| formula | symmetry | case | method | result |
|---|---|---|---|---|
| B1 AlN(1 1 0) slab | - | film thickness 12.9 Å | PET-MAD-S 1.6 (machine-learned potential) | surface energy 3.42 J/m² |
| zinc-blende HfC | F-43m, No. 216 | - | PET-MAD-S 1.6 (machine-learned potential) | volume 15.9 Å³ per atom |
| Rb<sub>2</sub>SbCl<sub>6</sub> | - | (111) slab, approximately 12 Å thick | r2SCAN+D3(BJ) | DOS near E<sub>F</sub> (about ±0.2 eV) 0.377 states/eV per atom |
| cubic ordered Mg<sub>0.5</sub>Zn<sub>0.5</sub>Al<sub>2</sub>O<sub>4</sub> | F-43m, No. 216 | - | PBE+D3(BJ) | calculated maximum gap around the Fermi energy 4.378 eV; calculated energy gap between occupied and unoccupied states 4.378 eV |